Calculated properties

r2SCAN run on wurtzite GaN with Zn on 8.33% of the cation sites and Ti on 8.33% of the cation sites, stress-free, one quasi-random Ga40Zn4Ti4N48 cell, single domain (remark: not checked against measurements) finished: stiffness tensor element c11 = 336 GPa, stiffness tensor element c12 = 135 GPa, stiffness tensor element c13 = 103 GPa, stiffness tensor element c33 = 353 GPa, stiffness tensor element c44 = 88 GPa
r²SCAN+rVV10 run on O-deficient orthorhombic Pca2_1 HfO₂ with uncompensated vacancies on 1.56% of the O sites, (001) film at +2% biaxial strain, Hf32O63 cell, single domain, axis 1 the long one and 3 along the polarization as counted from fluorite (remark: not checked against measurements) finished: stiffness tensor element c11 = 292 GPa, stiffness tensor element c22 = 385 GPa, stiffness tensor element c33 = 355 GPa, stiffness tensor element c23 = 111 GPa, stiffness tensor element c13 = 78 GPa, stiffness tensor element c12 = 93 GPa
HSE06 run on lithium- and phosphorus-codoped wurtzite GaN, with 12.5% and 12.5% of cation sites occupied, respectively, stress-free, one quasi-random Ga36Li6P6N48 cell, single domain (remark: not checked against measurements) finished: stiffness tensor element c11 = 288 GPa, stiffness tensor element c12 = 102 GPa, stiffness tensor element c13 = 79 GPa, stiffness tensor element c33 = 297 GPa, stiffness tensor element c44 = 84 GPa
LDA run on orthorhombic Pca2₁ ZrO₂, (001) film at +2% biaxial strain, single domain, axis 1 the long one and 3 along the polarization as counted from fluorite (remark: not checked against measurements) finished: stiffness tensor element c11 = 315 GPa, stiffness tensor element c22 = 372 GPa, stiffness tensor element c33 = 338 GPa, stiffness tensor element c23 = 114 GPa, stiffness tensor element c13 = 95 GPa, stiffness tensor element c12 = 108 GPa